formula & symmetry & theory & remark & ΔH_mix relative to YMn2Si2 (I4/mmm) and YRu2Si2 (I4/mmm) [meV atom⁻¹] \\
\hline
Y2MnRu3Si4 & C222, no. 21 & HISS & doubtful & 44.87 \\